Compound; System; Theory; Remark; Binding energy (positive if bound) relative to interstitial F 3.2 Å into the h-BN (Fermi level at the CBM of monolayer MoS2) [eV]
an N vacancy with added F near the interface of h-BN on monolayer MoS2; 1.8 Å into the h-BN from interface 1; r2SCAN+rVV10; "one site in one model; includes a wider rearrangement of the stack; its depth differs with its charge; not checked against measurements"; 2.92